Task: estimate the LAK on r²SCAN geometries result for an O atom (bonded to 1 In, 2 Ga and 1 Zn; 3.23 Å from the defect) at an O vacancy (charge +2; the missing O was bonded to 3 In and 1 Ga; nearest metals Ga at 2.1 Å, In at 2.3 Å, In at 2.4 Å, In at 2.5 Å and Zn at 3.1 Å) in amorphous form of InGaZnO4 (remark: such values missed their lab check; a learned potential made the glass; includes a lasting rearrangement of the glass).
Answer: ¹⁷O quadrupolar coupling constant C_Q 2.67 MHz